Computed values

We ran r2SCAN on cobalt substituting for platinum in L12-ordered PtFe3 (1/8 substitution) and found that its density of states N(E) averaged over approximately E_F ± 0.4 eV is 0.862 states/eV per atom, its spin polarisation near the Fermi level is -74.81 %, its total magnetization of the cell is 75.67 Bohr magnetons and its highest spin moment of any atom is 3.091 Bohr magnetons.

When a neutral magnesium vacancy in Hf3MgN4 (Pm-3m) (32-atom host supercell) is calculated with SCAN (remark: doubtful), the density of states N(E) averaged over approximately E_F ± 0.4 eV is 0.123 states/eV per atom.

When Ba2TmNbO6 (Fm-3m) is calculated with HSE06 (remark: doubtful: the cells may be in different spin or electronic states, so their differences needn't come from the stated change), the density of states N(E) averaged over approximately E_F ± 0.4 eV is 0.418 states/eV per atom.

When Pd2In3 (P-3m1) is calculated with r2SCAN+SOC, the density of states N(E) averaged over approximately E_F ± 0.4 eV is 0.256 states/eV per atom.

When a neutral molybdenum self-interstitial in Pt2MoSi3 (Pmc21) (24-atom host supercell) is calculated with optB86b-vdW, the density of states N(E) averaged over approximately E_F ± 0.4 eV is 0.310 states/eV per atom.

When RuWHfC (P-6m2) is calculated with r2SCAN, the density of states N(E) averaged over approximately E_F ± 0.4 eV is 0.499 states/eV per atom.

When Al2In4P3Sb3 (R3) is calculated with TPSS, the density of states N(E) averaged over approximately E_F ± 0.4 eV is 0.091 states/eV per atom.

We ran r2SCAN on Au3NiLa2Ge4 (P-4m2) and found that its density of states N(E) averaged over approximately E_F ± 0.4 eV is 0.453 states/eV per atom.

When lithium substituting for nickel in AgNiCa2C (P4/mmm) (with 25% lithium) is calculated with PBEsol, the density of states N(E) averaged over approximately E_F ± 0.4 eV is 0.410 states/eV per atom.

When Sn substituting for P (site 2 of 2) in In5P3As2 (C2/m) (1 in 9) is calculated with PBEsol, the density of states N(E) averaged over approximately E_F ± 0.4 eV is 0.463 states/eV per atom.

When Fe substituting for V (next to 8 V) in V8Rh (I4/mmm) (1 in 24) is calculated with HISS, the density of states N(E) averaged over approximately E_F ± 0.4 eV is 0.662 states/eV per atom.

When copper substituting for silver in Al3AgTi2 (C2/m) (1/6 substitution) is calculated with r2SCAN, the density of states N(E) averaged over approximately E_F ± 0.4 eV is 0.482 states/eV per atom.

When a neutral Te-on-Ga antisite in In2GaTe3 (P-3m1) (24-atom cell) is calculated with PBEsol (remark: doubtful), the density of states N(E) averaged over approximately E_F ± 0.4 eV is 0.435 states/eV per atom.

We ran r2SCAN on potassium substituting for lanthanum in CuLa2O4 (Cmce) (1/8 substitution) (remark: doubtful: the average over energy may be far from the value at the Fermi level itself, and can even change the other way) and found that its density of states N(E) averaged over approximately E_F ± 0.4 eV is 0.208 states/eV per atom.

We ran r2SCAN on lithium substituting for niobium in A15 Nb3Te (1/24 substitution) and found that its density of states N(E) averaged over approximately E_F ± 0.4 eV is 0.528 states/eV per atom.

We ran WC on MoW2TaP4 (P3m1) and found that its density of states N(E) averaged over approximately E_F ± 0.4 eV is 0.411 states/eV per atom.

We ran r2SCAN+SOC on a neutral tin antisite on the germanium site in Ru2GeSn (P4/mmm) (32-atom host supercell) and found that its density of states N(E) averaged over approximately E_F ± 0.4 eV is 0.282 states/eV per atom.

When PtIn4Ga (P4/mmm) is calculated with HISS, the density of states N(E) averaged over approximately E_F ± 0.4 eV is 0.276 states/eV per atom.

We ran PBEsol on Ni2Co2Pd2Si2Ge (Pm) and found that its density of states N(E) averaged over approximately E_F ± 0.4 eV is 0.819 states/eV per atom and its ΔH_mix relative to Pd2Co2Ni2Ge3 (Amm2) and Pd2Co2Ni2Si3 (Amm2) is -12.54 meV atom⁻¹.

We ran HSE06 on a neutral scandium vacancy in Zn3PtSc3Si2 (P31m) (27-atom host supercell) and found that its density of states N(E) averaged over approximately E_F ± 0.4 eV is 0.322 states/eV per atom.

We ran MS-PBEl on Ga substituting for Al (next to 9 Al and 3 Cu) in CoCuAl4 (P3m1) (1 in 16) and found that its density of states N(E) averaged over approximately E_F ± 0.4 eV is 0.406 states/eV per atom, its spin polarisation near the Fermi level is -18.31 %, its total magnetization of the cell is 3.256 Bohr magnetons and its highest spin moment of any atom is 0.917 Bohr magnetons.

We ran PBEsol on Au3Pt (P-6m2) (remark: doubtful) and found that its density of states N(E) averaged over approximately E_F ± 0.4 eV is 0.404 states/eV per atom.

When zinc substituting for manganese in MnCrAs (P4/nmm) (1/8 substitution) is calculated with PBEsol, the density of states N(E) averaged over approximately E_F ± 0.4 eV is 0.856 states/eV per atom, the spin polarisation near the Fermi level is -1.11 %, the total magnetization of the cell is 1.856 Bohr magnetons and the highest spin moment of any atom is 2.801 Bohr magnetons.

We ran OFR2 on LaPd4B (P6/mmm) and found that its density of states N(E) averaged over approximately E_F ± 0.4 eV is 0.379 states/eV per atom.